compound & symmetry & case & functional & calculated bandgap energy [eV] \\
\hline
HfZr2TiO8 & P-4m2 & under 16 GPa pressure & GW (G0W0@PBEsol) & 4.06 \\
TiTaVSi6 & P2 & +2% uniaxial deformation along [010] & PBEsol & 0.00 \\
HfZrN & Cmmm & ε_biax = -1.6% in the (100) plane & PBEsol & 0.00 \\
Bi2Se3 & - & sheet & HSE06@PBE & 1.39 \\
CdZn3SeTe3 & P3m1 & at 3 GPa & PBE & 0.27 \\
TaCrN2 & P-6 & - & LAK & 0.00 \\
ilmenite-type ZnGeO3 & - & - & PBE & 2.46 \\
ZrSi6C7 & R3m & - & B3LYP & 1.99 \\